First-principles data

Formula	Symmetry	Theory	Result
Zr8Te2S	C2/m	r²SCAN	Zr–S nearest-neighbor distance 2.57 Å; nearest-neighbour spacing d(Zr–Zr) 2.87 Å; Zr–Te nearest-neighbor distance 2.92 Å
ScNpBr₆	C2/m	r2SCAN+rVV10	Sc–Br nearest-neighbor distance 2.65 Å; Np–Br nearest-neighbor distance 2.87 Å
Rb₂CdH₄	Pnma	r²SCAN	Cd–H nearest-neighbor distance 1.82 Å; Rb–H nearest-neighbor distance 2.89 Å
La₄Sb₃Se	P2/c	r2SCAN+rVV10	La–Se nearest-neighbor distance 3.17 Å; La–Sb nearest-neighbor distance 3.20 Å
Y5PSe5	C2/m	r2SCAN+rVV10	Y–P nearest-neighbor distance 2.77 Å; Y–Se nearest-neighbor distance 2.79 Å
Li₄NiTiO₆	C2	r2SCAN+U	Ni–O nearest-neighbor distance 1.88 Å; Ti–O nearest-neighbor distance 1.95 Å; Li–O nearest-neighbor distance 1.99 Å
magnesium sulfide (MgS)	Pm3̄n	r2SCAN+rVV10	Mg–S nearest-neighbor distance 2.45 Å
SrLaMg2	P4/mmm	r²SCAN	La–Mg nearest-neighbor distance 3.54 Å; Sr–Mg nearest-neighbor distance 3.54 Å
La₈MgCo₄	C2/m	r²SCAN	La–Co nearest-neighbor distance 2.64 Å; La–Mg nearest-neighbor distance 3.82 Å
Pt2Ga	Pnma	r²SCAN	Pt–Ga nearest-neighbor distance 2.55 Å
Hg₆Ge₂O₇	C2/m	r²SCAN	Ge–O nearest-neighbor distance 1.73 Å; Hg–O nearest-neighbor distance 2.13 Å
RbInSnCl₄	I4mm	r2SCAN+rVV10	Sn–Cl nearest-neighbor distance 2.63 Å; In–Cl nearest-neighbor distance 2.68 Å; Rb–Cl nearest-neighbor distance 3.19 Å
LiAgMn2Cl6	R3	r2SCAN+U	Mn–Cl nearest-neighbor distance 2.52 Å; Li–Cl nearest-neighbor distance 2.54 Å; Ag–Cl nearest-neighbor distance 2.60 Å
Tl4Bi3SbSe8	R-3m	r2SCAN+rVV10	Sb–Se nearest-neighbor distance 2.91 Å; Bi–Se nearest-neighbor distance 2.95 Å; Tl–Se nearest-neighbor distance 3.23 Å
BaMnPuSe4	P21/m	r2SCAN+rVV10	Mn–Se nearest-neighbor distance 2.42 Å; Pu–Se nearest-neighbor distance 2.95 Å; Ba–Se nearest-neighbor distance 3.21 Å
Na3MnBr6	C2/c	r2SCAN+U+rVV10	Mn–Br nearest-neighbor distance 2.49 Å; Na–Br nearest-neighbor distance 2.83 Å
SrLa₂Au₃	Cmmm	r²SCAN	La–Au nearest-neighbor distance 3.17 Å; Sr–Au nearest-neighbor distance 3.26 Å
CrMn2GaN	P4/mmm	r²SCAN	Cr–N nearest-neighbor distance 1.97 Å; Mn–N nearest-neighbor distance 1.98 Å; Mn–Ga nearest-neighbor distance 2.80 Å
TiIr₃Zn₂	Cmmm	r²SCAN	Ti–Ir nearest-neighbor distance 2.59 Å; Ir–Zn nearest-neighbor distance 2.60 Å
Pr₂Nd₂NCl₅	C2/m	r2SCAN+rVV10	Pr–N nearest-neighbor distance 2.47 Å; Nd–N nearest-neighbor distance 2.53 Å; Nd–Cl nearest-neighbor distance 2.81 Å
Cs2KTaPo4	I-42m	r2SCAN+rVV10	Ta–Po nearest-neighbor distance 2.71 Å; K–Po nearest-neighbor distance 3.49 Å; Cs–Po nearest-neighbor distance 3.78 Å
K2Th2SnTe6	C2/m	r2SCAN+rVV10	Th–Te nearest-neighbor distance 3.13 Å; Sn–Te nearest-neighbor distance 3.19 Å; K–Te nearest-neighbor distance 3.50 Å
NaGeO(AsO4)	C2/c	r²SCAN	As–O nearest-neighbor distance 1.69 Å; Ge–O nearest-neighbor distance 1.79 Å; Na–O nearest-neighbor distance 2.26 Å
YCu₂	Imma	r²SCAN	nearest-neighbour spacing d(Cu–Cu) 2.47 Å; Y–Cu nearest-neighbor distance 2.95 Å